Within PBEsol (partly with r2SCAN force constants) + T-matrix and Boltzmann transport, fluorine in an interstitial position (F_i) in 4H-CSi (4H phase at 300 K, 1 × 10^20 cm^-3 of defects with charge +1, in the relaxation time approximation, ignoring scattering by free carriers) (remark: the same calculation in r2SCAN missed its lab check on dopants that give free carriers; the defect's scattering is probably a little low; rough, as an atom is too loosely held to be harmonic) is found to have a frequency at which the cumulative κL reaches 50% of its total of 3.9 THz and a mean free path below which phonons carry 50% of the heat of 930 nm.

A ruthenium-on-gallium substitution (Ru_Ga) in cubic GaP (+1 charge state, 1 × 10²⁰ defects per cm³, at 300 K within the relaxation time approximation, excluding scattering by free carriers) was studied in r2SCAN + T-matrix and Boltzmann transport (remark: this method missed its lab check on dopants that give free carriers; the defect's scattering is probably a little low), where its frequency at which the cumulative κL reaches 50% of its total equals 1.9 THz and its mean free path below which phonons carry 50% of the heat equals 780 nm.